Simulation summary

Q: What does GGA-PBE give for HfZrTa2O8 in C222, No. 21?
A: The enthalpy of formation is -2.96 eV/atom.